Crystal, Symmetry, Case, Method, Remark, Result
elementary step SiCl2F2* → SiCl2F* + F* at the Ni/Si-terminated (111) surface of NiSi, -, -, harmonic transition-state theory on optB88-vdW//rev-vdW-DF2, the same calculation in rev-vdW-DF2 missed its lab check on barriers; the saddle is mainly another motion than the bond's breaking, "log10 of the forward rate coefficient in s⁻¹ at 200 °C 4.5; log10 of the forward rate coefficient in s⁻¹ at 300 °C 5.8; log10 of the forward rate coefficient in s⁻¹ at 400 °C 6.7; log10 kb (s⁻¹ per site, unit coverages) at 300 °C -4.3; log10 of the reactive sticking coefficient at 300 °C -6.8"
gaseous AlH2(NEt2), -, name: (diethylamido)dihydridoaluminium, binary-encounter-Bethe (BEB) theory on Hartree-Fock orbitals with an ωB97M-V threshold, not checked against measurements, ionization rate constant Kiz for Maxwellian electrons at Te = 2 eV 4.7e-16 m³/s; ionization rate constant Kiz for Maxwellian electrons at Te = 3 eV 3.5e-15 m³/s; ionization rate constant Kiz for Maxwellian electrons at Te = 5 eV 2.2e-14 m³/s; ionization rate constant Kiz for Maxwellian electrons at Te = 10 eV 1.2e-13 m³/s
the reaction BH* → B* + H* on Mo(110) precovered with 23.2 B per nm², -, 1.12 nm² cell, harmonic transition-state theory on rev-vdW-DF2, this method missed its lab check on clean surfaces' barriers, "log10 of the forward rate coefficient in s⁻¹ at 200 °C 12.8; log10 of the forward rate coefficient in s⁻¹ at 300 °C 12.8; log10 of the forward rate coefficient in s⁻¹ at 400 °C 12.8; log10 kb (s⁻¹ per site, unit coverages) at 300 °C 8.8"
gaseous Ru(allyl)Br(CO)3, -, name: (allyl)bromotricarbonylruthenium, ωB97M-V without VV10//ωB97X-D3(BJ), not checked against measurements, electronic contribution to the mean static polarizability 20.3 Å³
the reaction CN* → C* + N* on Si-terminated tetragonal WSi2(112), -, -, harmonic transition-state theory on optB88-vdW//rev-vdW-DF2, the same calculation in rev-vdW-DF2 missed its lab check on barriers; the surface itself rearranges; a much lower path may exist, "log10 kb (s⁻¹ per site, unit coverages) at 300 °C -7.4"
amorphous In2O3 (a-In2O3), -, "In atom (bonded to 6 O; 3.60 Å from the defect) at interstitial H (charge +1; as a hydroxyl; nearest metals In at 2.6 Å, In at 2.6 Å, In at 2.8 Å, In at 2.8 Å and In at 3.5 Å)", r2SCAN, "such values missed their lab check, which had only other elements; a learned potential made the glass; the sign means little, as η is near 1", ¹¹⁵In nuclear quadrupole coupling constant (C_Q) -156 MHz; electric-field-gradient (EFG) asymmetry η 0.93
amorphous Ga2O3 (a-Ga2O3), -, "Ga atom (bonded to 4 O; 3.82 Å from the defect) at an O vacancy holding one H (charge +1; as H on metal; the missing O was bonded to 4 Ga; nearest metals Ga at 1.8 Å, Ga at 2.1 Å, Ga at 2.2 Å, Ga at 2.3 Å and Ga at 3.4 Å)", r2SCAN, "not checked against measurements; a learned potential made the glass; without the cell's charged background, about 0.2 eV higher per unit of positive charge; with the core hole its sign may differ", initial-state Ga 1s binding energy relative to the average for gallium in the defect-free film 0.23 eV; initial-state gallium 1s core-electron binding energy minus that of the same atom without the defect 0.03 eV
O vacancy in amorphous In–Ga–Zn–O with a cation ratio In:Ga:Zn of 3:1:1, -, mean over 3 sites with 2 In + 1 Ga + 1 Zn around the O site, HSE06, "a learned potential made the glass; not checked against measurements; the RPA puts such levels lower in energy; leaves out sites that trap nothing; some of its traps are shallow in r2SCAN, and may ionise in a larger cell", "(2+/0) level's depth below the conduction band minimum -0.68 eV; energy separation EC − ET for the +2/0 transition, each charge state having made any downhill hop -0.92 eV"
(-111) facet of monoclinic HfO2 hydroxylated to 2.3 terminal and 2.3 bridging OH sites per nm², -, "band of the symmetric C-H stretch of CH3 bonded to N (2 modes per cell) at the reacting site after the step O-H* + SiMe2(NMe2)2 → O-SiMe2(NMe2)* + HNMe2, 1.3 nm² cell", r²SCAN+rVV10, not checked against measurements; the product may have lower forms, infrared band strength per cell for out-of-plane polarisation 41 km/mol
atomic F adsorbed on Si-terminated C49-TiSi2(021) (axes a < c < b), -, -, optB88-vdW//rev-vdW-DF2, the same calculation in rev-vdW-DF2 missed its lab check, adsorption energy E_ads (negative = bound) -5.19 eV; formation energy referenced to gas-phase HF and H2 -1.40 eV
gaseous IrCp(thf), -, name: (cyclopentadienyl)(tetrahydrofuran)iridium, ωB97M-V//ωB97X-D3(BJ), a ground state's spin is unsure, S–T gap E_singlet − E_triplet (without ZPVE) 0.27 eV
2×1-reconstructed Si(100) slab with both atoms of every dimer singly H-terminated, -, "N atom (in C9H24HfN3; bonded to 2 C and Hf; one of 3 alike) of the adsorbed product of the step Si-H* + Hf(NEtMe)4 → Si-Hf(NEtMe)3* + HNEtMe, coverage 0.85 per nm²", r²SCAN+rVV10, the product may have lower forms, "bond distance R(N–C) 1.45 Å; bond distance R(N–Hf) 2.00 Å; height along the surface normal, measured from the adsorbate-free slab's topmost heavy atom 3.3 Å"
amorphous Al2O3 with 7.2×10¹⁴ OH/cm², -, "reaction [C2H5O]* + Hf(NMe2)4 → NMe2* + [C2H5O]Hf(NMe2)3 (Hf(NMe2)4 = tetrakis(dimethylamido)hafnium) at a full inhibitor layer of ethanol (bound by EtOH + OH* → C2H5O* + H2O; 5.4 per nm²), less one molecule per cell,, 1.11 nm² cell, gas at 10 Pa", transition-state theory on rev-vdW-DF2//r²SCAN+rVV10, "not checked against measurements; from a constrained structure, not a true saddle; one patch of a glass that a learned potential made; the separated products may be too high; the slab has a lower form; with estimated vibrations", "base-10 logarithm of the per-site net rate in s⁻¹ at 150 °C, assuming no competing reactions -12.5; base-10 logarithm of the per-site net rate in s⁻¹ at 250 °C, assuming no competing reactions -11.1; base-10 logarithm of the per-site net rate in s⁻¹ at 350 °C, assuming no competing reactions -10.2"
reaction Al(CH3)* → Al* + CH3* on Al-terminated γ-TiAl(110), -, -, RPBE//rev-vdW-DF2, may include the slab's own magnetism, activation energy from the adsorbed reactant 1.28 eV
"a single Ir adatom at a B step (with a triangular microfacet), with Mn in every second site of its edge, of Ir(111)", -, -, transition-state theory on RPBE with PBEsol's prefactor, "the same calculation in r2SCAN+rVV10 missed its lab check on barriers; the adatom is metastable, as it's lower once it enters or rearranges the surface; the added element's arrangement is assumed", hop-over (roll-over) step-descent rate per path at 25 °C 0.014 s⁻¹; hop-over (roll-over) step-descent rate per path at 100 °C 9.7 s⁻¹; hop-over (roll-over) step-descent rate per path at 250 °C 17000 s⁻¹; hop-over (roll-over) step-descent rate per path at 400 °C 1.1e+06 s⁻¹
"slab model of the monoclinic ZrO2 (011) surface (P21/c, free-standing, 8 cation layers)", -, "2×1 cell, bare", r²SCAN+rVV10, not checked against measurements, specific surface energy (mean of both faces) 1.80 J m⁻²; energy difference E − Em (m: bulk monoclinic P21/c phase) 533.0 meV per cation; absolute difference in E_vac between the top and bottom surfaces 0.00 eV
"aqueous conversion of [Co(CH2N5)(H2O)5]⁺ (octahedral, quartet, ligand bound by 1 ring N) to [Co(CH2N5)(H2O)4]⁺ (trigonal bipyramidal, quartet, ligand bound by 1 ring N)", -, "balanced by liquid water; ligand, in any protonation state: 5-aminotetrazolate", ωB97M-V/SMD//B3LYP-D4 with no outer waters, not checked against measurements, change in standard Gibbs free energy at 25 °C 21.4 kJ/mol
an N dangling bond (backed by two Si) near the interface of Si3N4 on Si(001), -, "3.3 Å into the amorphous Si3N4 from interface 1, total charge 0, reaction: N• + H2 → N-H + H", HSE06, "one path at one site in one model; the bonds that change differ from those named; an end point may not be fully relaxed; more than one step, with one saddle converged; not checked against measurements", apparent activation energy relative to the separated neutral dangling bond and gas-phase H2 0.54 eV
alpha-cristobalite SiO2 (101) surface carrying 4.9 × 10¹⁴ NH2/cm², -, "band of the rock of NH2 bonded to Si (2 modes per cell) at the reacting site after the step N-H* + Hf(NEtMe)4 → N-Hf(NEtMe)3* + HNEtMe, 1.6 nm² cell", rev-vdW-DF2, not checked against measurements; one of several forms of this termination; the product may have lower forms, infrared band strength per cell for out-of-plane polarisation 18 km/mol
isolated neutral Ga–Ru atom pair, -, "lowest electronic state found, relative to the separate atoms", scalar-relativistic Hartree-Fock, not checked against measurements, interaction energy ΔE_int at 1.3 Å 40.95 eV; interaction energy ΔE_int at 1.4 Å 26.54 eV; interaction energy ΔE_int at 1.5 Å 17.16 eV; interaction energy ΔE_int at 1.6 Å 11.09 eV; interaction energy ΔE_int at 1.8 Å 4.384 eV; interaction energy ΔE_int at 2 Å 1.590 eV
In9Ni4Y11, "Cmmm, #65", "r2SCAN structure, axes c < a < b", LAK, -, "(ρ₀λ)_a, constant mean free path 45.7 ×10⁻¹⁶ Ω m²; ρ₀λ product along b (constant mean free path approximation) 64.1 ×10⁻¹⁶ Ω m²; ρ₀λ product along c (constant mean free path approximation) 14.4 ×10⁻¹⁶ Ω m²; resistivity-mean free path product ρλ in the constant-λ approximation (from the orientationally averaged conductivity) 28.1 ×10⁻¹⁶ Ω m²"
elementary step CH3CCH2* → CH2CCH2* + H* at the Al/Rh-terminated (110) surface of RhAl, -, -, harmonic transition-state theory on r²SCAN+rVV10//rev-vdW-DF2, the same calculation in rev-vdW-DF2 missed its lab check on barriers, "log10 of the forward rate coefficient in s⁻¹ at 200 °C 9.5; log10 of the forward rate coefficient in s⁻¹ at 300 °C 10.1; log10 of the forward rate coefficient in s⁻¹ at 400 °C 10.5; log10 kb (s⁻¹ per site, unit coverages) at 300 °C 8.1"
gas-phase reaction MoCl4(OiPr) → MoCl3(OiPr) + Cl, -, -, a collision-limit estimate on PBE0-D3(BJ), not checked against measurements, "log10(k∞,max/s⁻¹) at 200 °C -9.0; log10(k∞,max/s⁻¹) at 300 °C -4.5; log10(k∞,max/s⁻¹) at 400 °C -1.3"
"Ru-doped Cu(110) (one substitutional dopant, site 1.2 Å below the surface)", -, -, rev-vdW-DF2, -, Ru z-coordinate relative to the top atoms of the clean slab (positive towards vacuum) -1.13 Å; shift of Ru from its lattice site 0.03 Å; closest ruthenium–copper contact distance 2.53 Å; Bader net atomic charge Q(Ru) -0.20 e; largest host-lattice atomic displacement u_max 0.07 Å
gas-phase reaction Ga(C2H5)3 + HI → Ga(C2H5)2I + C2H6, -, -, ωB97X-D3(BJ), -, change in entropy from reactants to products at 298 K and 1 bar -0.2 J/(mol K); ΔZPVE from reactants to products 16.5 kJ/mol
WC (tungsten monocarbide), "P-6m2, #187", "WC-type structure, in shear on (10-10) along [-12-10], other stresses relaxed", r2SCAN, -, ε⊥ (normal to the slip plane) at shear strain γ = 1.4% 0.0 %; ε⊥ (normal to the slip plane) at shear strain γ = 3.5% 0.1 %; ε⊥ (normal to the slip plane) at shear strain γ = 7% 0.5 %; ε⊥ (normal to the slip plane) at shear strain γ = 10.5% 1.1 %; ε⊥ (normal to the slip plane) at shear strain γ = 14% 1.8 %; ε⊥ (normal to the slip plane) at shear strain γ = 17.5% 2.7 %
dissociation of adsorbed Al(CH3)3Br into adsorbed Al(CH3)3 and Br on W(110), -, -, harmonic transition-state theory on r²SCAN+rVV10//rev-vdW-DF2, "the same calculation in rev-vdW-DF2 missed its lab check on barriers; a bond is so stretched that an adsorbate may be little more than its pieces; no saddle, as the path falls straight to the products; further bonds break past the saddle", log10 of the forward rate coefficient in s⁻¹ at 200 °C 11.2; log10 of the forward rate coefficient in s⁻¹ at 300 °C 11.4; log10 of the forward rate coefficient in s⁻¹ at 400 °C 11.5
amorphous Al2O3 capacitor with TiN(001) electrodes, -, Al atom (bonded to 5 O at 1.76 to 2.13 Å; 4.0 Å into the amorphous Al2O3 from the electrode's outer plane) in a stack, PBEsol ΔSCF on r²SCAN geometries, "atoms' shifts narrowly missed their lab check; one small model of the interface; the stack has a lower, rebuilt form; the shift's zero is unsure by a few tenths of an eV; the frozen core made Al's shifts 12% off in test molecules", "core-level shift (CLS) of Al 2p from its mean binding energy in amorphous Al2O3 between 3 and 5.5 Å from the metal -0.07 eV; Al 2p BE shift excluding final-state screening, referenced to the mean line of the amorphous Al2O3 region 3 to 5.5 Å from the metal -0.12 eV; total minus initial-state Al 2p core-level shift (both relative to the mean line in amorphous Al2O3 at 3 to 5.5 Å from the metal) 0.05 eV"
Sc-substituted wurtzite AlN (33.3% cation-site substitution), -, "(0001) film at -1% biaxial strain, one quasi-random Al32Sc16N48 cell", LDA, the same calculation in r2SCAN+rVV10 missed its lab check, electromechanical coupling coefficient k_t² 19.5 %
vapor-phase H2 addition to WO2Cl2 producing W(OH)2Cl2, -, -, ωB97M-V//ωB97X-D3(BJ), not checked against measurements; strong spin-orbit coupling is left out, heat of reaction ΔH at 298 K 84.4 kJ/mol; reaction Gibbs energy ΔrG at 100 °C and 1 bar 116.4 kJ/mol; reaction Gibbs energy ΔrG at 200 °C and 1 bar 125.9 kJ/mol; reaction Gibbs energy ΔrG at 300 °C and 1 bar 135.4 kJ/mol; reaction Gibbs energy ΔrG at 400 °C and 1 bar 145.0 kJ/mol
In8RhLa2, "P4/mmm, #123", r2SCAN structure, r²SCAN with spin–orbit coupling + Boltzmann transport with a constant mean free path, not checked against measurements, "relative resistivity change in a transverse magnetic field (orbital effect, averaged over three axes, B times mean free path of 100 T nm) 3.3 %; relative resistivity change in a transverse magnetic field (orbital effect, averaged over three axes, B times mean free path of 1000 T nm) 69 %; longitudinal orbital MR (three-axis average, field × mean free path = 100 T nm) 1.5 %; longitudinal orbital MR (three-axis average, field × mean free path = 1000 T nm) 22 %"
reduced-density amorphous InGaZnO4 (ρ = 5.24 g cm⁻³), -, "O atom (bonded to 2 In and 1 Ga; 2.99 Å from the defect) at an O vacancy holding one H (charge -1; as H on metal; the missing O was bonded to 2 In and 1 Ga; nearest metals Ga at 1.8 Å, In at 2.2 Å, In at 2.5 Å, Ga at 3.2 Å and In at 3.5 Å)", r2SCAN, "not checked against measurements; a learned potential made the glass; metals trap two of the electrons, and in HSE06 such forms are almost never as stable as charge +1; includes a lasting rearrangement of the glass; without the cell's charged background, about 0.2 eV higher per unit of positive charge; with the core hole its sign may differ", initial-state O 1s binding energy relative to the average for oxygen in the defect-free film -0.44 eV; initial-state oxygen 1s core-electron binding energy minus that of the same atom without the defect -0.03 eV